Computed values

WC predicts that the (010) surface of magnesium cadmium mercury telluride MgCd3HgTe5 (Cm) (4.6 Å thick film) has an E_vac − E_CBM of 3.29 eV.

DFT (PBEsol) predicts that the (11-20) surface of CsRbZn2P2 (P-3m1) (10.2 Å film) has an E_vac − E_CBM of 2.24 eV.

hybrid DFT (HSE06) gives the (010) surface of Rb2NaMnO4 (P21/m) (5.9 Å film) an E_vac − E_CBM of 1.18 eV.

DFT (PBEsol) predicts that the (110) surface of LaPSe (Pnma) (10.3 Å film) has an E_vac − E_CBM of 3.36 eV.

DFT (r2SCAN) gives the (010) surface of cesium tin mercury telluride Cs2SnHg2Te4 (C2/m) (7.0 Å thick film) an E_vac − E_CBM of 2.57 eV.

DFT (r2SCAN) predicts that the (110) surface of ordered In0.5Ga0.5Bi (I-42d) (6.9 Å thick film) has an E_vac − E_CBM of 4.16 eV.

SCAN+rVV10 predicts that the (110) surface of potassium sodium zinc oxide KNaZnO2 (C2/c) (9.7 Å thick film) has an E_vac − E_CBM of 1.19 eV.

AM05 predicts that the (100) surface of Pb5S4Se (I4/m) (9.4 Å film) has an E_vac − E_CBM of 3.38 eV.

HISS+SOC predicts that the (010) surface of cesium zinc indium phosphide CsZnInP2 (C2/m) (8.3 Å thick film) has an E_vac − E_CBM of 2.71 eV.

r2SCAN+D3(BJ) gives a 2D sheet of Zr3SSe5 (P31m) (2-layer) an E_vac − E_CBM of 5.22 eV.

DFT (PBEsol) gives the (001) surface of KAsF6 (C2/m) (16.8 Å thick film) an E_vac − E_CBM of 4.18 eV.

r2SCAN+SOC gives a 2D sheet of AlSiTe (R-3m) (2-layer) an E_vac − E_CBM of 3.37 eV.

PBEsol+D3(BJ) gives the (001) surface of CdGeO3 (C2/c) (10.5 Å thick film) an E_vac − E_CBM of 5.19 eV.

HISS gives the (101) surface of MgIn2Po4 (I-42m) (17.1 Å film) an E_vac − E_CBM of 4.46 eV.

SCAN+rVV10 predicts that the (11-20) surface of cesium ytterbium sulfide CsYbS2 (R-3m) (4.0 Å thick film) (remark: 4f levels left out) has an E_vac − E_CBM of 1.89 eV.

DFT (PBEsol) gives a thin (010)-oriented layer of Al2Si2O7 (~12 Å thick, indexed on the ordered crystal's axes, outermost Al replaced by Sc) an E_vac − E_CBM of 1.79 eV.